r2SCAN+U gives fresnoite-type K2V3O8 a density of 2.87 g/cm³ and an energy above competing phases of -16 meV/atom.
r2SCAN+rVV10 gives tetragonal Li2BeI4 [I-42m] a density of 3.83 g/cm³, an energy above competing phases of 12 meV/atom and a cohesive energy of 2.90 eV/atom.
r²SCAN gives cubic RhSn [P213] a bulk modulus of 160 GPa.
r2SCAN+rVV10 predicts that monoclinic SrGeSe2 [Cc] has a shear modulus of 11 GPa and a Young's modulus of 29 GPa.
r²SCAN predicts that orthorhombic NbV2P [Cmcm] (species: P) has a mean energy to give off all its P as a solid of 2.95 eV per P atom and a mass that it can give off as P of 13.7 %.
revTPSS predicts that CaNiIn5 [P4/mmm] has a formation energy of -0.26 eV per atom.
r2SCAN+U+rVV10 predicts that 3R-copper gallium oxide has a density of 6.34 g/cm³ and an energy above competing phases of -33 meV/atom. In experiments on it, the density is 6.034 g/cm³ (X-ray).
r2SCAN+U gives orthorhombic GdVO3 a shear modulus of 90 GPa and a Young's modulus of 234 GPa.
isotropic Eliashberg theory in r2SCAN predicts that ZrTi2Ga4 [I4/mmm] has a superconducting temperature by isotropic Eliashberg theory in r2SCAN of 0.6 K.
r²SCAN gives cubic ordered VW0.5Mo0.5 [F-43m] a density of 10.95 g/cm³, an energy above competing phases of 18 meV/atom, a cohesive energy of 5.83 eV/atom and a states at Fermi level of 0.89 per eV per atom.
r²SCAN gives Mn3Fe2Si3 [P63/mcm] a density of 6.15 g/cm³, an energy above competing phases of -14 meV/atom, a cohesive energy of 4.49 eV/atom and a states at Fermi level of 0.39 per eV per atom.
r2SCAN+U+rVV10 predicts that CrTcOF5·4H2O [P21] has a shear modulus of 32 GPa and a Young's modulus of 77 GPa.